Calculated properties

FeIr3 (space group Pmmm)
functional: DFT-r2SCAN
V/N: 14 A^3/atom

VFeRhGa (space group F-43m)
functional: DFT-r2SCAN
V/N: 13 A^3/atom

RbKMnI4 (space group P21/m)
functional: r²SCAN+U+rVV10
V/N: 43 A^3/atom

ZrNiRhZn (space group I-4m2)
functional: DFT-r2SCAN
V/N: 15 A^3/atom

MoFe3Ni12 (space group P4/mmm)
functional: DFT-r2SCAN
V/N: 11 A^3/atom

TiNb4Mn5 (space group P4/mmm)
functional: DFT-r2SCAN
V/N: 14 A^3/atom

CaNiSi (space group P21/c)
functional: DFT-r2SCAN
V/N: 19 A^3/atom

Mg7Ga3 (space group C2/m)
functional: DFT-r2SCAN
V/N: 20 A^3/atom

FeNi9In2 (space group P4/mmm)
functional: DFT-r2SCAN
V/N: 12 A^3/atom

Hf2Ni2AlBi (space group I-42d)
functional: DFT-r2SCAN
V/N: 18 A^3/atom

La2(C3H2O6)3·6H2O (space group R32)
functional: r²SCAN+rVV10
V/N: 11 A^3/atom

Ca2Pd3AgAl4 (space group P-4m2)
functional: DFT-r2SCAN
V/N: 19 A^3/atom